First-principles data

Experiment gives Ge (diamond, Fd-3m) a work function of 4.8 eV. Calculations on a (1 1 0)-oriented surface of germanium (Ge) (space group I4$_1$/a) with DFT-r2SCAN yield a work function Φ of 4.65 eV. Calculations on a (10$\bar{1}$7)-oriented surface of calcium scandium oxide (CaScO$_2$) (space group R$\bar{3}$m) with DFT-r2SCAN yield a work function Φ of 2.78 eV. Calculations on a (1 1 0)-oriented surface of MgMn$_2$Ga intermetallic (space group I4/mmm) with DFT-r2SCAN yield a work function Φ of 3.54 eV. Calculations on the (0001) surface of hexagonal MnNiGe (space group P63/mmc) with DFT-r2SCAN yield a work function Φ of 3.83 eV. Calculations on a (10$\bar{1}$4)-oriented surface of scandium hafnium hydride (Sc$_3$HfH$_8$) (space group R$\bar{3}$m) with DFT-r2SCAN yield a work function Φ of 3.18 eV. With DFT-r2SCAN, we obtain for a (0 1 3)-oriented surface of tin germanide (Sn$_4$Ge) (space group Imma) a work function Φ of 4.45 eV. With DFT-r2SCAN, we obtain for the (001) surface of GdCo (space group I41/amd) a work function Φ of 2.82 eV. With r2SCAN+rVV10, we obtain for the (201) surface of GaSn3Sb (space group C2/m) a work function Φ of 4.57 eV. Calculations on a (20$\bar{2}$1)-oriented surface of divanadium phosphide (V$_2$P) (space group P$\bar{6}$2m) with DFT-r2SCAN yield a work function Φ of 4.15 eV. Calculations on the (30-1) surface of Sn2Ge (space group C2/m) with DFT-r2SCAN yield a work function Φ of 4.69 eV. Calculations on a (1 1 2)-oriented surface of Mn$_2$RhPt intermetallic (space group I4/mmm) with DFT-r2SCAN yield a work function Φ of 4.70 eV. Calculations on the (11-26) surface of Sc3SiB4 (space group P-6m2) with DFT-r2SCAN yield a work function Φ of 3.19 eV.